How well do first-principles methods describe Ge2InSbTe5 (P-3m1)?

### Density
| source | value | notes |
|---|---|---|
| rev-vdW-DF2 | 6.295 g/cm³ | calculated |
| experiment | 6.4356 g/cm³ | trigonal, X-ray density from lattice parameters |